DFT results

## yttrium orthoscandate (R3), La atom occupying a Sc lattice site (site 2 of 2), 1 in every 8 substituted
DFT-HSE06 results
calculated widest gap near the Fermi level: 5.992 eV
calculated gap between filled and empty levels: 5.992 eV
expt.: YScO3 (phase not stated): band gap = 5.8 eV (film, co-sputtered on Ge)

## Mg<sub>5</sub>ZnIn<sub>2</sub> (C2/m), neutral Zn vacancy, pure-element reservoirs, 32-atom supercell
DFT-PBEsol results
formation energy: 0.91 eV

## MgPb<sub>4</sub>S<sub>2</sub>Se<sub>3</sub>(11-20) slab (R3m), 6.2 Å thick film
HISS+SOC results
remark: doubtful: the cells may differ in a second way, such as a distortion that only some of them made, so their differences needn't come from the stated change
ionization potential: 5.19 eV

## InGaN<sub>2</sub> (Amm2), neutral In antisite on the Ga site (site 1 of 2), pure-element reservoirs, 32-atom supercell
r2SCAN+rVV10 results
formation energy: 1.15 eV

## wakefieldite (yttrium vanadate), Se atom occupying a vanadium lattice site, 1 in every 6 substituted
DD-r2SCANH results
calculated widest gap near the Fermi level: 2.781 eV
calculated gap between filled and empty levels: 2.291 eV
net spin moment of the cell: 1 μB
largest spin moment on one atom: 0.188 μB
expt.: undoped YVO4 (I41/amd): band gap = 3.5 eV (host of activated phosphor)

## CdInSbS (R3m), (11-20) surface, 11.0 Å film
DFT-HSE06 results
electron affinity: 3.79 eV

## CrPt<sub>6</sub>Sb (P4/mmm), neutral Cr vacancy, calculated in a cell of 32 atoms
r2SCAN+rVV10 results
density of states within about 0.4 eV of the Fermi level: 0.804 states/eV per atom
spin polarisation near the Fermi level: 36.12 %
net spin moment of the cell: 11.26 μB
largest spin moment on one atom: 3.304 μB

## Y<sub>3</sub>Cu<sub>9</sub>ZnGa<sub>5</sub> (R32), middle dopant pair
DFT-r2SCAN results
density of states within about 0.4 eV of the Fermi level: 0.444 states/eV per atom
interaction energy of the pair (negative for attraction): -0.011 eV